Calculations on Pb$_{4}$Pd in Ccce with PBE yield a volume per atom of 29.2 Å³/atom.